DFT results

(111) antifluorite Na2S surface, 7.5 Å thick / HSE03 / E_vac − E_VBM 4.5 eV
Ga3As2Sb (I-4m2) / HSEsol / theoretical smallest direct gap 0.771 eV
(110) zinc blende ZnS surface (F-43m), 7.6 Å thick / GGA-PBEsol / specific surface energy 0.5 J/m2
ScBC, thin film exposing the (11-20) face, ~7 Å thick, outermost Sc replaced by Hf / GGA-PBEsol / workfunction 4.0 eV
pilsenite (Bi4Te3), (11-20) surface plane, 4.4 Å thick / GGA-PBEsol / ⟨d_NN⟩ 2.929 Å / geometric slab thickness excluding atomic radii 2.268 Å / shortest interatomic distance 2.908 Å
ThPt2Si2 (Immm), neutral Si-on-Pt antisite, under -1.2% of biaxial strain in the (100) plane, 25-atom cell, from the pure elements / r2SCAN meta-GGA (remark: doubtful: it includes the strain energy of another functional's geometry) / defect formation enthalpy ΔH_f 1.9 eV
I-Cu2WS4 / DFT-LDA / directionally averaged hole effective mass (harmonic mean) 0.799 m₀
WMoO6 (Pm), ultrathin sheet, number of layers: 2 / GGA-PBE (remark: doubtful) / E_vac − E_VBM 7.6 eV
ZrVF6 (I4/mmm) / GGA-PBEsol / largest local spin magnetic moment μ_spin 2.069 μB
Ti2Mo2CN (I-4m2), (100) surface, 4.2 Å film / GGA-PBEsol / near-Fermi-level density of states (DOS, window half-width ≈ 0.2 eV) 0.755 states/eV per atom
hexagonal perovskite RbNiCl3, neutral Rb-site vacancy (V_Rb), pure-element reservoirs, 30-atom supercell / MACE-MPA-0+D3(BJ) (machine-learned potential) / defect formation enthalpy ΔH_f 4.1 eV
(110) ZrSSe surface (Imma), 10.7 Å thick / SCAN / EA 5.2 eV